Calculated properties

indium gallium zinc oxide (#160), substitutional Au on the Ga site (Au<sub>Ga</sub>), ordered host, defect in charge state 0 by GGA-PBEsol => distance from Au to O (the 5th nearest O) 2.38 Å, stretching force constant between Au and O (the 5th nearest O) 1.4 eV/Å²